Crystal, Space group, Functional, Remark, Heat of formation [eV/atom], experimental value
4H-carborundum, -, TPSS, doubtful: it includes the strain energy of another functional's geometry, -0.37, formation enthalpy = -66.6 kJ/mol (4H)
Pb5HgSe5Te, P3m1, WC, doubtful: it includes the strain energy of another functional's geometry, -0.31, -